First-principles data

Task: estimate the r²SCAN result for Ni on the Ti site at the (131) twin boundary in C54 TiSi2 (substituting on the most open Ti site, one solute atom per 0.73 nm², with a the shortest axis and c the longest) (remark: not checked against measurements).
Answer: solute segregation energy, referenced to a substitutional site in bulk TiSi2 (negative values favour segregation) -0.79 eV

Task: estimate the r²SCAN result for Mo-for-Ti substitution at the coherent TiSi2(C54)(001)/O-terminated SiO2(α-quartz)(0001) interface (Ti site at 1.3 Å from the interface plane, coverage one atom per 0.59 nm², 1:1 matching of surface cells, rotation 0.1°, SiO2 strain -2.9% and -3.4%, lattice setting a ≤ b ≤ c) (remark: not checked against measurements; an idealized interface, with no sites tried inside the SiO2).
Answer: solute segregation energy, referenced to a substitutional site in bulk TiSi2 (negative values favour segregation) 0.23 eV

Task: estimate the RPBE result for substitutional W on a Ti site at the C54 TiSi2(001)/Si-terminated 3C-SiC(111) coincidence interface (solute density one per 0.59 nm², 3:7 coincidence cell, 10.7° rotation, SiC strained by 1.6% and 1%, cell setting with a shortest and c longest) (remark: not checked against measurements; an idealized interface, with no sites tried inside the SiC).
Answer: E_seg,min (from a substitutional site in bulk TiSi2, negative if bound) 0.01 eV

Task: estimate the RPBE+D4 result for Co substituting for Ti at the coincidence interface of C54 TiSi2(001) with two sheets of graphene (one solute atom per 0.59 nm², matched at 1:4 surface cells, rotated by 0.1°, graphene strained by -2.8% and -3.4%, with a the shortest axis and c the longest) (remark: not checked against measurements; an idealized interface, with no sites tried inside the graphene; its dispersion energy is unsure; its electronic state is unsure).
Answer: E_seg,min (from a substitutional site in bulk TiSi2, negative if bound) -0.75 eV

Q: What does RPBE give for the Si→Mn substitution at the coincident-site-lattice interface of C54 TiSi2(001) and Ru(0001) (solute coverage of one atom per 0.79 nm², 1 surface cells matched to 3, twisted by 29.9°, Ru under 2% and 1.4% strain, shortest axis taken as a and longest as c) (remark: not checked against measurements; an idealized interface, with no sites tried inside the Ru)?
A: The E_seg,min (from a substitutional site in bulk TiSi2, negative if bound) is -0.72 eV.

Task: estimate the r²SCAN result for P substituting for Si at the coincidence interface of C54 TiSi2(001) with bcc Ta(110) (substituting for Si 1.1 Å from the interface plane, one solute atom per 1.18 nm², matched at 6:15 surface cells, rotated by 10.7°, Ta strained by 1.6% and 0.2%, with a the shortest axis and c the longest) (remark: not checked against measurements; an idealized interface, with no sites tried inside the Ta).
Answer: solute segregation energy, referenced to a substitutional site in bulk TiSi2 (negative values favour segregation) -0.18 eV

Task: estimate the r²SCAN result for As-for-Si substitution at the metastable form of the commensurate interface of C54-type TiSi2(001) with N-terminated wurtzite-type AlN(000-1) (substituting on the most open Si site, one solute atom per 0.79 nm², matched at 4:9 surface cells, rotated by 0.1°, AlN strained by 2.5% and 1.9%, with a the shortest axis and c the longest) (remark: not checked against measurements; an idealized interface, with no sites tried inside the AlN; the clean interface may be only metastable).
Answer: solute segregation energy, referenced to a substitutional site in bulk TiSi2 (negative values favour segregation) -0.03 eV